Calculated properties

At the r2SCAN on HSE06 geometries level, the V$_{\mathrm{Ga}}$–Sn$_{\mathrm{Ga}}$ center in zincblende GaAs (No. 216) (charge -1, spin 1/2, about C1 symmetry) (remark: probably depends on the cell's size; sensitive to the k-mesh) shows a net spin on all the As atoms of 0.86 electrons, a net spin on all the Ga atoms of 0.14 electrons and a net spin on all the Sn atoms of 0.00 electrons.
At the r2SCAN ΔSCF on HSE06 geometries level, an O atom (bonded to 3 Hf at 2.06 to 2.12 Å; 3.3 Å from the defect's centre; 1.8 Å into the amorphous HfO2 from the interface) at interstitial O (charge -2; 1.1 Å into the amorphous InGaZnO4 from the interface) in a stack of amorphous HfO$_2$/amorphous InGaZnO$_4$ heterostructure (remark: atoms' shifts narrowly missed their lab check; one small model of the interface; includes a wider rearrangement of the stack; atoms move off their sites) shows a core-level O 1s binding-energy shift (relative to the same atom without the defect) of -0.43 eV.
According to RPBE, IrAl3 (P63/mmc) (Na3As-type structure, in tension along [0001], other stresses relaxed) has a true tensile stress (at 13.8% tensile strain) of 22.2 GPa, a true tensile stress (at 15% tensile strain) of 22.0 GPa, a true tensile stress (at 16.2% tensile strain) of 21.6 GPa and a true tensile stress (at 17.5% tensile strain) of 21.0 GPa.
At the TASK level, V_S + H near the interface of amorphous SiO$_2$ on single-layer MoS$_2$ (1.5 Å into the monolayer MoS2 from interface 1) (remark: one site in one model; one charge is only metastable; the same calculation in HSE06 missed its lab check) shows a transition level above valence band of monolayer MoS2 (-1/-2) of 2.35 eV.